First-principles data

| Formula | Symmetry | Theory | Result |
|---|---|---|---|
| ScCoRuSi | F-43m | r²SCAN | percentage of solar radiation absorbed by an opaque slab 49 %; visible light transmittance of a 10 nm film 31 %; mean ε2 over 800–2500 nm (interband only, no Drude term) 27 |
| HfCr2Al4 | I4/mmm | r²SCAN | percentage of solar radiation absorbed by an opaque slab 47 %; visible light transmittance of a 10 nm film 23 %; width of the photon-energy range with hyperbolic dispersion 0.00 eV; mean ε2 over 800–2500 nm (interband only, no Drude term) 33 |
| LaPdBi intermetallic | P6$_{3}$mc | r2SCAN+rVV10 | percentage of solar radiation absorbed by an opaque slab 52 %; visible light transmittance of a 10 nm film 19 %; width of the photon-energy range with hyperbolic dispersion 0.00 eV; mean ε2 over 800–2500 nm (interband only, no Drude term) 9.3 |
| lanthanum magnesium germanide (La$_{4}$Mg$_{5}$Ge$_{6}$) | Cmc2$_{1}$ | r²SCAN | percentage of solar radiation absorbed by an opaque slab 52 %; visible light transmittance of a 10 nm film 20 %; width of the photon-energy range with hyperbolic dispersion 0.00 eV; mean ε2 over 800–2500 nm (interband only, no Drude term) 12 |
| LaAlSn intermetallic | I4$_{1}$md | r²SCAN | percentage of solar radiation absorbed by an opaque slab 47 %; visible light transmittance of a 10 nm film 31 %; width of the photon-energy range with hyperbolic dispersion 0.00 eV; mean ε2 over 800–2500 nm (interband only, no Drude term) 37 |
| MoTe2 | C2/m | r2SCAN+rVV10 | percentage of solar radiation absorbed by an opaque slab 59 %; visible light transmittance of a 10 nm film 30 %; width of the photon-energy range with hyperbolic dispersion 0.00 eV; mean ε2 over 800–2500 nm (interband only, no Drude term) 10 |
| CrFeCoAl | F-43m | r²SCAN | percentage of solar radiation absorbed by an opaque slab 42 %; visible light transmittance of a 10 nm film 14 %; mean ε2 over 800–2500 nm (interband only, no Drude term) 35 |
| nickel palladium selenide (NiPd$_{3}$Se$_{4}$) | P4$_{2}$/m | r²SCAN | percentage of solar radiation absorbed by an opaque slab 52 %; visible light transmittance of a 10 nm film 26 %; width of the photon-energy range with hyperbolic dispersion 0.00 eV; mean ε2 over 800–2500 nm (interband only, no Drude term) 16 |
| lanthanum bismuth antimonide (La$_{5}$BiSb$_{4}$) | Immm | r2SCAN+rVV10 | percentage of solar radiation absorbed by an opaque slab 61 %; visible light transmittance of a 10 nm film 38 %; width of the photon-energy range with hyperbolic dispersion 0.00 eV; mean ε2 over 800–2500 nm (interband only, no Drude term) 11 |
| Bi$_{2}$SbSe$_{3}$ | P$\bar{3}$m1 | r2SCAN+rVV10 | percentage of solar radiation absorbed by an opaque slab 51 %; visible light transmittance of a 10 nm film 16 %; width of the photon-energy range with hyperbolic dispersion 0.00 eV; mean ε2 over 800–2500 nm (interband only, no Drude term) 8.5 |
| cobalt indium tin telluride (CoInSn$_{2}$Te) | P4/mmm | r2SCAN+rVV10 | percentage of solar radiation absorbed by an opaque slab 44 %; visible light transmittance of a 10 nm film 10 %; width of the photon-energy range with hyperbolic dispersion 0.00 eV; mean ε2 over 800–2500 nm (interband only, no Drude term) 14 |
| NbCoZn2 | F-43m | r²SCAN | percentage of solar radiation absorbed by an opaque slab 41 %; visible light transmittance of a 10 nm film 14 %; mean ε2 over 800–2500 nm (interband only, no Drude term) 37 |
| Ru2HfSi | P4/mmm | r²SCAN | percentage of solar radiation absorbed by an opaque slab 51 %; visible light transmittance of a 10 nm film 25 %; width of the photon-energy range with hyperbolic dispersion 0.00 eV; mean ε2 over 800–2500 nm (interband only, no Drude term) 23 |
| lanthanum lead arsenide (La$_{5}$Pb$_{3}$As) | P6$_{3}$/mcm | r²SCAN | percentage of solar radiation absorbed by an opaque slab 54 %; visible light transmittance of a 10 nm film 27 %; width of the photon-energy range with hyperbolic dispersion 0.00 eV; mean ε2 over 800–2500 nm (interband only, no Drude term) 23 |
| strontium indium phosphide (SrInP) | Pnma | r2SCAN+rVV10 | percentage of solar radiation absorbed by an opaque slab 63 %; visible light transmittance of a 10 nm film 31 %; width of the photon-energy range with hyperbolic dispersion 0.00 eV; mean ε2 over 800–2500 nm (interband only, no Drude term) 6.3 |
| La$_{3}$SbPN | P2$_{1}$/m | r2SCAN+rVV10 | percentage of solar radiation absorbed by an opaque slab 66 %; visible light transmittance of a 10 nm film 44 %; width of the photon-energy range with hyperbolic dispersion 0.00 eV; mean ε2 over 800–2500 nm (interband only, no Drude term) 3.5 |
| NdCdGa | P-62m | r²SCAN | percentage of solar radiation absorbed by an opaque slab 43 %; visible light transmittance of a 10 nm film 15 %; width of the photon-energy range with hyperbolic dispersion 0.00 eV; mean ε2 over 800–2500 nm (interband only, no Drude term) 35 |
| vanadium arsenide (VAs) | I4$_{1}$md | r²SCAN | percentage of solar radiation absorbed by an opaque slab 48 %; visible light transmittance of a 10 nm film 25 %; width of the photon-energy range with hyperbolic dispersion 0.00 eV; mean ε2 over 800–2500 nm (interband only, no Drude term) 30 |
| GaY$_{4}$GeN | Cmcm | r²SCAN | percentage of solar radiation absorbed by an opaque slab 53 %; visible light transmittance of a 10 nm film 37 %; width of the photon-energy range with hyperbolic dispersion 0.00 eV; mean ε2 over 800–2500 nm (interband only, no Drude term) 25 |
| silver mercury tin selenide (Ag$_{2}$HgSnSe$_{4}$) | Pmn2$_{1}$ | r2SCAN+rVV10 | percentage of solar radiation absorbed by an opaque slab 72 %; visible light transmittance of a 10 nm film 58 %; width of the photon-energy range with hyperbolic dispersion 0.00 eV; mean ε2 over 800–2500 nm (interband only, no Drude term) 2.9 |
| CuGa5O8 | F-43m | r²SCAN | percentage of solar radiation absorbed by an opaque slab 89 %; visible light transmittance of a 10 nm film 96 %; mean ε2 over 800–2500 nm (interband only, no Drude term) 0.71 |
| silver mercury indium selenide (AgHg$_{2}$InSe$_{4}$) | I$\bar{4}$2m | r2SCAN+rVV10 | percentage of solar radiation absorbed by an opaque slab 71 %; visible light transmittance of a 10 nm film 48 %; width of the photon-energy range with hyperbolic dispersion 0.00 eV; mean ε2 over 800–2500 nm (interband only, no Drude term) 3.3 |
| Mo2Te3Se | Pm | r2SCAN+rVV10 | percentage of solar radiation absorbed by an opaque slab 60 %; visible light transmittance of a 10 nm film 35 %; width of the photon-energy range with hyperbolic dispersion 0.00 eV; mean ε2 over 800–2500 nm (interband only, no Drude term) 11 |
| lanthanum iridium carbide (LaIrC$_{2}$) | Cc | r²SCAN | percentage of solar radiation absorbed by an opaque slab 58 %; visible light transmittance of a 10 nm film 30 %; width of the photon-energy range with hyperbolic dispersion 0.00 eV; mean ε2 over 800–2500 nm (interband only, no Drude term) 7.5 |
| LaAgPb intermetallic | P6$_{3}$mc | r²SCAN | percentage of solar radiation absorbed by an opaque slab 46 %; visible light transmittance of a 10 nm film 20 %; width of the photon-energy range with hyperbolic dispersion 0.00 eV; mean ε2 over 800–2500 nm (interband only, no Drude term) 19 |
| mercury zinc oxide (HgZnO$_{2}$) | I$\bar{4}$2d | r²SCAN | percentage of solar radiation absorbed by an opaque slab 81 %; visible light transmittance of a 10 nm film 74 %; width of the photon-energy range with hyperbolic dispersion 0.00 eV; mean ε2 over 800–2500 nm (interband only, no Drude term) 4.4 |
| CuInZrTe3 | Cmcm | r2SCAN+rVV10 | percentage of solar radiation absorbed by an opaque slab 54 %; visible light transmittance of a 10 nm film 26 %; width of the photon-energy range with hyperbolic dispersion 0.00 eV; mean ε2 over 800–2500 nm (interband only, no Drude term) 11 |
| barium magnesium silicide (BaMg$_{4}$Si$_{3}$) | P4/mmm | r²SCAN | percentage of solar radiation absorbed by an opaque slab 55 %; visible light transmittance of a 10 nm film 19 %; width of the photon-energy range with hyperbolic dispersion 0.00 eV; mean ε2 over 800–2500 nm (interband only, no Drude term) 4.1 |
| ScRu2Sb | Fm-3m | r²SCAN | percentage of solar radiation absorbed by an opaque slab 50 %; visible light transmittance of a 10 nm film 17 %; mean ε2 over 800–2500 nm (interband only, no Drude term) 11 |
| niobium selenide (Nb$_{2}$Se$_{3}$) | C2/m | r2SCAN+rVV10 | percentage of solar radiation absorbed by an opaque slab 61 %; visible light transmittance of a 10 nm film 44 %; width of the photon-energy range with hyperbolic dispersion 0.00 eV; mean ε2 over 800–2500 nm (interband only, no Drude term) 17 |
| Zr$_{2}$IrGa$_{2}$ intermetallic | P4/mnc | r²SCAN | percentage of solar radiation absorbed by an opaque slab 47 %; visible light transmittance of a 10 nm film 21 %; width of the photon-energy range with hyperbolic dispersion 0.00 eV; mean ε2 over 800–2500 nm (interband only, no Drude term) 27 |
| Ca$_{4}$C$_{3}$S | P1 | r²SCAN | percentage of solar radiation absorbed by an opaque slab 74 %; visible light transmittance of a 10 nm film 57 %; width of the photon-energy range with hyperbolic dispersion 0.00 eV; mean ε2 over 800–2500 nm (interband only, no Drude term) 5.6 |